## polar Pca2_1 Hf0.5Zr0.5O2(111) slab between the (0001) faces of two ruthenium electrodes shorted together, 6 cation planes thick, ordered alloy, hcp Ru strained to fit the film, abrupt single-domain model, polarization counted from cubic fluorite, with 1/4 O added for each outermost cation at its top interface, polarized toward the top interface, at the interface that the polarization points toward
r2SCAN+rVV10 results
remark: not checked against measurements
areal density of Zr(film)–Ru(electrode) contacts: 13.3 per nm²
min. contact length (film Zr to electrode Ru): 3.13 Å
⟨d⟩ of Zr(film)–Ru(electrode) contacts: 3.32 Å